Crystal  System  Functional  Remark  Result
CH3CHC adsorbed on the Rh(211) surface  -  RPBE//rev-vdW-DF2  the same calculation in rev-vdW-DF2 missed its lab check  reaction energy of formation from gaseous CH4 and gaseous H2 3.09 eV
self-localized holes in the peroxide configuration (q = +2) in an amorphous In-Zn-O network with 2 In to every 1 Zn  within a few Å of a VBM O site (initial bond lengths: O–Zn 1.88 and 1.90 Å, O–In 2.05 Å), EF = E_CBM, vs. pristine film  DD-PBE0  a learned potential made the glass; not checked against measurements, and a related check on crystals missed; one site in one model  E^f (q = +2) 2.66 eV
adsorbed CH3N(C)CH2CH2N(CH2)CH3 on Al/Ni-terminated NiAl(110)  -  optB88-vdW//rev-vdW-DF2  the same calculation in rev-vdW-DF2 missed its lab check  formation energy (gas-phase references: CH4, NH3, H2) 6.57 eV
an interstitial N2 molecule in amorphous Ga-Zn oxide (Ga:Zn = 1:5)  at a site beside a void where it rests at charge 0 as an N2 molecule, with N bonded to Zn at 2.44 Å, and N bonded to no metal, Fermi level at the conduction band minimum, against N2 gas  r²SCAN  a learned potential made the glass; not checked against measurements; without dispersion; one site in one model  E^f (q = 0) 0.69 eV